Mg₂Rh₃In intermetallic (No. 123), (1 0 1) face, 11.9 Å film
functional: DFT-LDA
density of states within about 0.2 eV of the Fermi energy: 0.615 states/eV per atom

(112̄0) ordered InP₀.₈As₀.₂ surface (No. 166), 7.7 Å film
functional: r2SCAN meta-GGA
remark: doubtful
density of states within about 0.2 eV of the Fermi energy: 0.292 states/eV per atom

lanthanum nickel aluminum germanide LaNiAl₄Ge₂ (No. 166), (101̄0) face, 5.9 Å film
functional: DFT-LDA
density of states within about 0.2 eV of the Fermi energy: 0.528 states/eV per atom

VSnO2 (R-3m), (11-20) surface, 9.1 Å film
functional: HSE06 hybrid DFT
density of states within about 0.2 eV of the Fermi energy: 0.176 states/eV per atom
spin polarization around the Fermi energy: 26.16 %
maximum local spin moment: 1.945 μB

Ti₂Pt intermetallic, (100) slab, about 8 Å thick
functional: HSE06 hybrid DFT
density of states within about 0.2 eV of the Fermi energy: 0.673 states/eV per atom

1T-TaTe₂ (No. 164)
functional: HSE06+D3(BJ)
density of states within about 0.2 eV of the Fermi energy: 0.500 states/eV per atom
⟨vF⟩: 6.056 10⁵ m/s

Nb2Au (P4/nmm), (100) surface, 8.4 Å film
functional: r2SCAN meta-GGA
density of states within about 0.2 eV of the Fermi energy: 0.677 states/eV per atom

Ir₈Cu intermetallic (No. 139), (1 0 0) face, 12.1 Å film
functional: GGA-PBEsol
density of states within about 0.2 eV of the Fermi energy: 1.358 states/eV per atom

ordered LaCuGe₀.₅Sn₀.₅ (No. 187)
functional: HSE06 hybrid DFT
remark: doubtful
density of states within about 0.2 eV of the Fermi energy: 0.230 states/eV per atom

MgIn₂Ga intermetallic (No. 119)
functional: GGA-PBEsol
density of states within about 0.2 eV of the Fermi energy: 0.382 states/eV per atom
⟨vF⟩: 12.55 10⁵ m/s
Hill shear modulus: 9.66 GPa
E_VRH: 27.15 GPa
C11: 57.36 GPa
C12: 45.08 GPa

hafnium vanadium telluride Hf₂VTe₆ (No. 12)
functional: r2SCAN+D3(BJ)
density of states within about 0.2 eV of the Fermi energy: 0.353 states/eV per atom
spin polarization around the Fermi energy: 46.44 %
maximum local spin moment: 1.927 μB

Mg₄In₄Sn intermetallic (No. 139), (0 0 1) face, 4.4 Å film
functional: r2SCAN meta-GGA
density of states within about 0.2 eV of the Fermi energy: 0.464 states/eV per atom

(0 0 1) cubic Zr₂C surface, 7.0 Å film
functional: r2SCAN+SOC
density of states within about 0.2 eV of the Fermi energy: 0.661 states/eV per atom

Sr₂Pd₂Ga intermetallic (No. 15), (1 0 0) face, 9.8 Å film
functional: WC
density of states within about 0.2 eV of the Fermi energy: 0.508 states/eV per atom

Zr₄NiGa intermetallic (No. 97), (1 0 0) face, 10.0 Å film
functional: r2SCAN+rVV10
density of states within about 0.2 eV of the Fermi energy: 1.157 states/eV per atom

IrRh2Ni2Al5 (R3m), (11-20) surface, 8.3 Å film
functional: DFT-LDA
density of states within about 0.2 eV of the Fermi energy: 0.441 states/eV per atom